Computed values

When an O atom (bonded to 1 In, 1 Ga and 2 Zn; 3.38 Å from the defect) at an O vacancy (charge +2; the missing O was bonded to 2 In, 1 Ga and 1 Zn; nearest metals In at 2.3 Å, Zn at 2.4 Å, In at 2.5 Å, Ga at 2.8 Å and Zn at 3.3 Å) in am-InGaZnO₄ is calculated with DFT (r2SCAN) (remark: such values missed their lab check; a learned potential made the glass), the ¹⁷O C_Q is 2.97 MHz and the η (EFG) is 0.87.